Simulation summary

Formula	Symmetry	Case	Functional	Remark	Result	measured
cubic ordered In₀.₇₅Ga₀.₂₅Bi	P4̄3m, No. 215	-	WC	-	enthalpy of formation 0.1 eV/atom	-
rhombohedral C₃Nb₂SiTa₂	R3m, No. 160	-0.75% uniaxial strain along [0001]	DFT-LDA	-	mean lateral strain ε_lat 0.230 %	-
δ′-dititanium nitride	-	+1.5% biaxial strain in the (001) plane	DFT (PBE)	-	DOS near EF (about ±0.2 eV) 0.482 states/eV per atom; E(ε) − E(0) 7.477 meV per atom; average in-plane stress (tensile positive) 6.104 GPa	-
ZnO	F-43m	-1% biaxial strain in the (111) plane	GW (G0W0@PBE)	-	calculated lowest direct bandgap 1.689 eV	unstrained ZnO (zinc blende, F-43m): band gap = 3.27 eV
monoclinic ordered InSe₀.₅S₀.₅	C2/m, No. 12	-	HSE06 hybrid DFT	doubtful: it includes the strain energy of another functional's geometry	energy relative to the Pm ordering 3.649 meV per atom	-
monoclinic BaCaHfO₆Zr	Pm, No. 6	+3% uniaxial strain along [100]	DFT (PBEsol)	-	E(ε) − E(0) 6.215 meV per atom; σ (uniaxial, tension positive) 4.833 GPa	-
orthorhombic FPPbSn	Amm2, No. 38	-	SCAN	doubtful: it includes the strain energy of another functional's geometry	enthalpy of formation -0.6 eV/atom	-
monoclinic As₃Cl₃Cs₄	Cm, No. 8	-1% biaxial strain in the (001) plane	r2SCAN meta-GGA	-	cell parameter a 10.24 Å; length of lattice vector b 8.931 Å; cell parameter along the c axis 9.556 Å; calculated density 3.436 g/cc; average nearest-neighbour interatomic distance 3.070 Å; minimum first-shell distance around Cl 3.334 Å	-
GaAlO3	R3m	+1.6% biaxial strain in the (11-20) plane	MACE-MPA-0 (machine-learned potential)	-	volume per atom 10 Å3/atom	-
rhombohedral yttrium orthoaluminate	R32, No. 155	-	r2SCAN meta-GGA	without LO-TO splitting	highest-frequency Γ mode without LO–TO splitting 716 cm^-1	-
orthorhombic ordered Hf₀.₇₅Ti₀.₂₅O₂	Amm2, No. 38	-	HSE06 hybrid DFT	-	calculated VBM–CBM gap 4.4 eV	-
trigonal GeSeSn₂Te₂	P3̄m1, No. 164	-	optB88-vdW	-	wavenumber of the lowest-lying optical phonon at the Brillouin zone centre (negative if imaginary) -67.25 cm^-1	-
monoclinic MoS₂Se₂W	Pm, No. 6	+3% biaxial strain in the (001) plane, other dimensions held	PBE+D3(BJ)	-	electron band mass 0.44 m₀	-
hexagonal Mn-Sn compound Mn₃Sn	P6₃/mmc, No. 194	spins ferromagnetic	RPBE	-	net magnetic moment μ 1.3 Bohr magnetons per atom	-
tetragonal ordered CdS₀.₅Se₀.₅	P4/nmm, No. 129	-	vdW-DF	doubtful	DOS near EF (about ±0.2 eV) 0.080 states/eV per atom	-
hexagonal AlBNSb	P6̄m2, No. 187	-	DFT-LDA	-	wavenumber of the lowest-lying optical phonon at the Brillouin zone centre (negative if imaginary) -215.7 cm^-1	-
trigonal ordered GaSe₀.₈₇₅S₀.₁₂₅	P3m1, No. 156	at 0.5 GPa	r2SCAN+D3(BJ)	-	calculated VBM–CBM gap 1.3 eV	-
rhombohedral zinc sulphide	R3m, No. 160	+4.5% shear strain between [11-20] and [0001]	DFT (PBE)	-	hole effective mass mh* harmonically averaged over directions 0.420 m₀; E(ε) − E(0) 3.599 meV per atom; τ 1.267 GPa	unstrained ZnS (phase not stated): hole mass = 0.59 m_e
orthorhombic thallium copper oxide (TlCuO)	Cmcm, No. 63	-	rSCAN	-	hole effective mass mh* harmonically averaged over directions 0.638 m₀	-
SbNi2AlO6	R3	+2% biaxial strain in the (0001) plane	DFT (PBE)	-	lattice strain perpendicular to the (0001) planes -1.677 %	-
hexagonal iron(II) selenide	P6₃/mmc, No. 194	-	r2SCAN+rVV10	doubtful: it includes the strain energy of another functional's geometry	enthalpy of formation -0.1 eV/atom	formation enthalpy = -75 kJ/mol (NiAs type, 298 K)
tetragonal As₂Ba₂Ca₃O₂	I4/mmm, No. 139	-	HSEsol	-	calculated lowest direct bandgap 1.862 eV	-
rhombohedral LuAP	R32, No. 155	-	MACE-MPA-0 (machine-learned potential)	-	volume per atom 11 Å3/atom	-
orthorhombic CdISbSn	Pmmn, No. 59	at 0.5 GPa	DFT-LDA	-	DOS near EF (about ±0.2 eV) 0.370 states/eV per atom	-